Calculated properties

Within BLYP, a neutral zinc-on-copper antisite defect (4-fold site) in ZnCu₅O₈ (space group No. 216) (28-atom supercell, elemental reference states) (remark: doubtful: it includes the strain energy of another functional's geometry) is found to have an E_f of -1.50 eV.
Within PET-OMat-S (machine-learned potential), a neutral silicon-on-cobalt antisite defect (next to 3 Ge, 8 Ni and 2 Si) in ordered CoNi₃Si₀.₅Ge₁.₅ (space group No. 6) (24-atom supercell, elemental reference states) is found to have an E_f of 1.06 eV.
A neutral Sn-on-Co antisite in Fe2CoSn (space group F-43m) (32-atom cell, from the pure elements) was studied in PET-OMat-S (machine-learned potential), where its E_f equals 2.63 eV.
Within SOGGA11, a neutral Ba vacancy in CsBa2Nb3O10 (space group P4/mmm) (32-atom cell, from the pure elements) (remark: doubtful: it includes the strain energy of another functional's geometry) is found to have an E_f of 7.75 eV.
Within DFT (LDA), a neutral C-on-Si antisite (site 5 of 7) in Sn2Si7C (space group R3m) (40-atom cell, from the pure elements) (remark: doubtful: it includes the strain energy of another functional's geometry) is found to have an E_f of 2.09 eV.
A neutral O vacancy (site 3 of 8) in Mg3Zn5O8 (space group Pm) (32-atom cell, from the pure elements) was studied in DFT-r2SCAN, where its E_f equals 5.90 eV.
A neutral strontium vacancy in ordered Sr₀.₅Ca₀.₅Ag (space group No. 51) (32-atom supercell, elemental reference states) was studied in DFT-PBEsol, where its E_f equals 2.14 eV.
A neutral molybdenum vacancy (site 1 of 4) in ordered MoS₀.₇₅Se₀.₇₅Te₀.₅ (space group No. 8) (24-atom supercell, elemental reference states) was studied in HSE06+D3(BJ) (remark: doubtful: it includes the strain energy of another functional's geometry), where its E_f equals 6.23 eV.
Within PET-OMat-S+D3(BJ) (machine-learned potential), a neutral selenium vacancy (site 2 of 6) in ordered Hf₀.₈Ti₀.₂S₀.₈Se₁.₂ (space group No. 156) (45-atom supercell, elemental reference states) is found to have an E_f of 3.26 eV.
Within DFT-r2SCAN, a neutral palladium vacancy in palladinite (palladium(II) oxide) (32-atom host supercell, O-rich regime) is found to have an E_f of 0.12 eV.
Within r2SCAN+D3(BJ), a neutral magnesium-on-yttrium antisite defect (site 1 of 2) in Y₈MgS₄ (space group No. 12) (26-atom supercell, elemental reference states) is found to have an E_f of 1.50 eV.
Within PET-OMat-S (machine-learned potential), a neutral palladium-on-vanadium antisite defect in Au₂Pd₅V (space group No. 139) (32-atom supercell, elemental reference states) is found to have an E_f of 0.89 eV.
Within PET-MAD-S 1.6 (machine-learned potential), a neutral potassium vacancy (9-fold site) in ordered Cs₁.₅Rb₀.₅KBi (space group No. 156) (32-atom supercell, elemental reference states) is found to have an E_f of 1.04 eV.
A neutral Au vacancy (site 5 of 7) in Au12CuIn3 (space group Amm2) (32-atom cell, from the pure elements) was studied in TM (remark: doubtful: it includes the strain energy of another functional's geometry), where its E_f equals 0.73 eV.
Within r2SCAN+rVV10, a neutral silver-on-zinc antisite defect (14-fold site) in Zn₃Cu₂Ag (space group No. 123) (24-atom supercell, elemental reference states) is found to have an E_f of 0.59 eV.
A neutral H interstitial in Ba3AlSn2O9 (space group P-3m1) (30-atom cell, from the pure elements) was studied in DFT-HSE06 (remark: doubtful: it includes the strain energy of another functional's geometry), where its E_f equals -2.54 eV.
A neutral selenium vacancy (6-fold site) in Ag₅SrSe₄ (space group No. 71) (30-atom supercell, elemental reference states) was studied in DFT-PBEsol, where its E_f equals 1.86 eV.
A neutral oxygen vacancy (3-fold site) in NbBiBa₂O₆ (space group No. 146) (30-atom supercell, elemental reference states) was studied in DFT (LDA) (remark: doubtful: it includes the strain energy of another functional's geometry), where its E_f equals 4.21 eV.
Within DFT-r2SCAN, a neutral indium-on-aluminum antisite defect (site 1 of 4) in ordered In₀.₂₅Al₀.₇₅P (space group No. 115) (32-atom supercell, elemental reference states) is found to have an E_f of 0.82 eV.
A neutral Si-on-Sn antisite (next to 1 C) in Sn2Si4C3Ge3 (space group Pm) (24-atom cell, from the pure elements) was studied in DFT-HSE06 (remark: doubtful: it includes the strain energy of another functional's geometry), where its E_f equals -0.86 eV.
Within vdW-DF-C09, a neutral P-on-Sn antisite in BaPd4SnP2 (space group P4/mmm) (32-atom cell, from the pure elements) (remark: doubtful: it includes the strain energy of another functional's geometry) is found to have an E_f of 0.47 eV.
A neutral native gallium interstitial in GaIn₂N₃ (space group No. 20) (24-atom supercell, elemental reference states) was studied in DFT-HSE06 (remark: doubtful: it includes the strain energy of another functional's geometry), where its E_f equals 6.24 eV.
Within r2SCAN+SOC, a neutral indium-on-bismuth antisite defect in BiInMg (space group No. 62) (24-atom supercell, elemental reference states) (remark: doubtful: it includes the strain energy of another functional's geometry) is found to have an E_f of 0.35 eV.
A neutral germanium vacancy in CrCuGeS₄ (space group No. 12) (28-atom supercell, elemental reference states) was studied in DFT-r2SCAN, where its E_f equals 3.62 eV.
Within DFT-PBEsol, a neutral In-on-Sc antisite in Sc2IrInO8 (space group Cmmm) (24-atom cell, from the pure elements) is found to have an E_f of 5.17 eV.
Within DFT-PBEsol, a neutral indium vacancy (next to 3 As and 1 P) in ordered InP₀.₅As₀.₅ (space group No. 29) (32-atom supercell, elemental reference states) is found to have an E_f of 2.31 eV.
Within DFT-PBEsol, a neutral native nitrogen interstitial in VCa₂N₃ (space group No. 36) (36-atom supercell, elemental reference states) is found to have an E_f of 1.60 eV.
Within PET-MAD-S 1.6 (machine-learned potential), a neutral bismuth-on-silver antisite defect in BiZnAg (space group No. 12) (24-atom supercell, elemental reference states) is found to have an E_f of 0.99 eV.
A neutral copper vacancy (site 6 of 7) in ZnCu₁₄Mn (space group No. 38) (48-atom supercell, elemental reference states) was studied in DFT-r2SCAN, where its E_f equals 1.25 eV.
A neutral palladium vacancy in PdTi₂N (space group No. 166) (28-atom supercell, elemental reference states) was studied in DFT-HSE06 (remark: doubtful: it includes the strain energy of another functional's geometry), where its E_f equals 3.10 eV.
A neutral gold vacancy (14-fold site) in Al₂Au₄YMg (space group No. 166) (32-atom supercell, elemental reference states) was studied in PET-MAD-S 1.6 (machine-learned potential), where its E_f equals 0.97 eV.
A neutral cadmium vacancy in CdNaSb (space group No. 129) (24-atom supercell, elemental reference states) was studied in DFT-HSE06 (remark: doubtful: it includes the strain energy of another functional's geometry), where its E_f equals 1.38 eV.